DFT results

compound	symmetry	system	functional	QTAIM (Bader) net atomic charge of Bi at the saddle point [e]	magnetic moment of Bi at the transition state [Bohr magnetons]	relaxation volume at the saddle point [Å³]	nearest bismuth-nitrogen distance at the transition state [Å]	nearest bismuth-hafnium distance at the transition state [Å]
HfN (hafnium nitride)	Fm-3m	vacancy-assisted bismuth migration, on Hf's site, paired with a vacancy of Hf	DFT (r2SCAN)	0.54	0	16.9	2.28	2.70